Q: What does one-shot HSE06 on r²SCAN+rVV10 orbitals and geometries give for a freestanding ZrO₂ membrane with (001) faces and 3 cation layers, derived from the polar oIII polymorph (Pca2_1) (polar axis c, with 2 H2O taken up on each face and 1 × (H⁺ taken off on the positive face and H⁺ added on the negative face) per 27 Å² cell) (remark: not checked against measurements)?
A: The E_surf (mean of both faces, relative to the crystal and free H2O at 0 K) is -0.10 J/m², the energy measured from the monoclinic (P21/c) bulk and a reservoir of free H₂O at 0 K is 6.3 meV per cation and the energy of the uncleaved crystal above the bulk monoclinic phase (space group P21/c) is 62.4 meV per cation.

Q: What does r²SCAN+rVV10 give for a free-standing (112) film of 8 cation layers cut from tetragonal (P42/nmc) HfO2 (indexed on a 3.6 × 3.6 × 5.2 Å cell, with 3 H2O taken up on each face per 36 Å² cell) (remark: this method missed its lab check; it may have no barrier to the lower form; only metastable)?
A: The E_surf (mean of both faces, relative to the crystal and free H2O at 0 K) is -0.13 J/m² and the [E(slab + n H₂O) − E(bare slab) − n E(H₂O)]/n is -1.679 eV.

Task: estimate the r²SCAN+rVV10 result for a free-standing (01-12) film of 8 cation layers cut from α (corundum, R-3c) Al2O3 (indexed on a 4.8 × 4.8 × 13.0 Å cell, with 2 H2O taken up on each face per 24 Å² cell) (remark: this method missed its lab check).
Answer: E_surf (mean of both faces, relative to the crystal and free H2O at 0 K) -0.27 J/m² and [E(slab + n H₂O) − E(bare slab) − n E(H₂O)]/n -1.861 eV

Q: What does LDA on r²SCAN+rVV10 geometries give for a free-standing (001) film of 3 cation layers cut from tetragonal (P42/nmc) Hf0.5Zr0.5O2 (indexed on a 3.6 × 3.6 × 5.2 Å cell, Hf and Zr in alternate planes, bare) (remark: not checked against measurements)?
A: The E_surf (mean of both faces) is 1.65 J/m², the ΔE vs. bulk monoclinic (P21/c) is 962.5 meV per cation, the energy of the uncleaved crystal above the bulk monoclinic phase (space group P21/c) is 84.5 meV per cation and the abs. face-to-face vacuum-level offset is 0.01 eV.

Task: estimate the r²SCAN+rVV10//rev-vdW-DF2 result for the (001) surface of Pt2Si (I4/mmm) (outer planes as cut: Si/Pt2/Si/Pt2 at depths of 0.0/1.5/3.0/4.5 Å, axes: 4.0 × 4.0 × 6.0 Å) (remark: not checked against measurements).
Answer: E_surf (at mid-range chemical potentials) 2.11 J/m²

Task: estimate the DFT-PBEsol result for a (100)-oriented surface of Pb (Fm-3m, #225) (unreconstructed) (remark: not checked against measurements).
Answer: E_surf 0.44 J/m²
When Pb (fcc, Fm-3m) is measured, the mean surface energy is 0.61 J/m² (best value, extrapolated to 0 K).

Task: estimate the LDA on r²SCAN+rVV10 geometries result for an isolated slab of 4 cation layers cleaved from bulk rutile GeO₂ (P42/mnm) along the (110) plane (at +2% biaxial strain, bare) (remark: not checked against measurements).
Answer: E_surf (mean of both faces, relative to the equally strained crystal) 1.28 J/m², energy relative to the bulk rutile (P42/mnm) phase without strain 434.3 meV per cation, energy of the equally strained crystal that it was cut from relative to the bulk rutile (P42/mnm) phase without strain 62.2 meV per cation and abs. face-to-face vacuum-level offset 0.00 eV

Task: estimate the r²SCAN+rVV10//rev-vdW-DF2 result for a (001)-oriented surface of Rh₂Si (Pnma, #62) (outer planes as cut: Rh/Rh/Si/Rh at depths of 0.0/0.8/1.5/1.7 Å, axes: 5.5 × 3.9 × 7.4 Å) (remark: not checked against measurements).
Answer: E_surf (at mid-range chemical potentials) 3.24 J/m²